{"formula": "amorphous SiOCN containing 11 atomic percent hydrogen (modeled as Si40O40N18C10H14)", "case": "one Ne atom, at one cell's lowest site, centred 2.91 Å from the nearest atom of the undisturbed glass, closest contact Ne to H 2.91 Å, at rest", "xc": "r2SCAN+rVV10", "remark": "the glass is a bond-switching model", "Bader charge of Ne [e]": -0.01, "largest displacement of an atom of the glass [Å]": 0.01, "strain energy of the glass [eV]": 0.00}